Calculated properties

## Mg4Zn3O7 (space group I4/mmm, No. 139)
SevenNet-0+D3(BJ) (machine-learned potential) results
arithmetic mean of the Voigt and Reuss shear moduli: 81.09 GPa
VRH-averaged elastic modulus E: 208.4 GPa
elastic stiffness c11: 280.1 GPa
elastic stiffness c12: 91.33 GPa
elastic stiffness c13: 115.5 GPa
elastic stiffness c33: 247.9 GPa

## Cu2Ni5 (space group C2/m, No. 12)
r2SCAN results
magnetic moment per atom: 0.4 Bohr magnetons per atom

## Mg4Pt5Al(101) (space group P4/mmm, No. 123), 8.6 Å thick film
HSE06 results
remark: doubtful: it includes the strain energy of another functional's geometry
surface energy γ: 1.8 J/m²

## 2H-copper(I) aluminate (space group P63/mmc, No. 194), Te_Al center, substituted fraction x = 1/8
LDA results
remark: doubtful: it includes the strain energy of another functional's geometry
substitutional energy: 10.4 eV

## palladium(IV) fluoride (space group Cmce, No. 64)
MS1 results
density of electronic states g(E) within roughly 0.2 eV on either side of the Fermi level: 0.345 states/eV per atom

## Y3Cu2Zn4, (001)-oriented film, about 8 Å thick, orientation given in the ordered crystal's axes, with scandium in place of the outermost yttrium
r2SCAN results
density of electronic states g(E) within roughly 0.2 eV on either side of the Fermi level: 0.885 states/eV per atom

## Ti10TaNbSb4 (space group I-42m)
PET-MAD-S 1.6 (machine-learned potential) results
formation energy: -0.4 eV atom⁻¹

## Zr3ZnIn2(110) (space group P4/mmm, No. 123), 4.4 Å thick film
r2SCAN results
surface energy γ: 1.5 J/m²

## Ti4NbN4 (space group I4/m, No. 87)
PET-OMat-S (machine-learned potential) results
volume: 11 Å³/atom

## caesium hexachlororuthenate(IV) (space group Fm-3m, No. 225), (110) facet, 10.7 Å thick film
r2SCAN+D3(BJ) results
remark: doubtful: it includes the strain energy of another functional's geometry
surface energy γ: 0.2 J/m²

## rhombohedral tetraaluminium tricarbide, Cl_C center (6-fold site), substituted fraction x = 1/21
r2SCAN results
theoretical widest DOS gap near the Fermi level E_F: 1.021 eV
theoretical HOMO-LUMO energy gap ΔE_HL: 0.000 eV
lab value: undoped Al4C3 (R-3m): band gap 3.0 eV (approximate value)

## TiRh5Zn2(100) (space group I4/mmm, No. 139), 5.9 Å thick film
LDA results
work function: 4.9 eV

## In8P3As2Sb3 (space group Cm), neutral In vacancy (site 3 of 8), 48-atom cell, from the pure elements
AM05 results
remark: doubtful: it includes the strain energy of another functional's geometry
formation enthalpy: 3.3 eV

## TaNi3(0001) (space group R-3m, No. 166), 12.8 Å thick film
r2SCAN results
density of electronic states g(E) within roughly 0.2 eV on either side of the Fermi level: 0.398 states/eV per atom

## Sc2PtSn(010) (space group P21/m, No. 11), 8.8 Å thick film
HSE06 results
theoretical energy gap: 0.0 eV

## AlB2P3 (space group Pmm2, No. 25), Ga_Al center, substituted fraction x = 1/8
r2SCAN results
a-axis lattice constant: 3.391 angstrom
lattice parameter b: 10.32 angstrom
c: 4.942 angstrom
⟨d_NN⟩ (dopant site, 4-fold coordination): 2.271 angstrom
ΔV_atom/V_atom: -0.208 %